Computed values

At the SevenNet-l3i5 (machine-learned potential) level, GdYMn2Fe2Si4 (space group C222) shows a compression modulus of 129 GPa. At the MACE-MPA-0 (machine-learned potential) level, Li2Ca2PAs (space group P-6m2) shows a compression modulus of 47 GPa. According to DFT (LDA), KNa2P (space group Fm-3m) has a compression modulus of 29 GPa. At the MACE-MPA-0 (machine-learned potential) level, ordered Mg0.8Hg0.2Te (space group R3m) shows a compression modulus of 33 GPa.